Calculated properties

AgNCO (Pm) was studied in r²SCAN+rVV10, where its atomic volume equals 13.3 Å^3/atom.